r2SCAN meta-GGA gives an O atom (bonded to 3 In and 1 Zn; 2.37 Å from the defect) at interstitial H (charge -1; as H on metal; nearest metals Zn at 1.8 Å, In at 1.8 Å, In at 2.6 Å, In at 3.2 Å and Ga at 3.3 Å) in amorphous InGaZnO4 (a-InGaZnO4) (remark: such values missed their lab check; a learned potential made the glass; usually not the lowest form at this charge; includes a lasting rearrangement of the glass) a ¹⁷O quadrupolar coupling constant C_Q of -3.28 MHz and an asymmetry parameter η of the electric field gradient tensor of 0.61.